Q: What does SCAN give for the YPaO4(110) surface (I41/amd, #141) (7.5 Å slab)?
A: The electron affinity is 1.84 eV.

Q: What does SevenNet-0 (machine-learned potential) give for Hf2Ni2PbSi (P-4m2)?
A: The volume is 18.1 Å³/atom.

Q: What does PBE+D3(BJ) give for a sheet of YMoSe3 (P3m1) (1 layer) (remark: doubtful)?
A: The work function is 4.37 eV.

Q: What does DFT (LDA) give for a neutral Al_{Hf} center in C14 HfAl2 (cell size N_atoms = 36)?
A: The density of states within about 0.4 eV of the Fermi level is 0.403 states/eV per atom.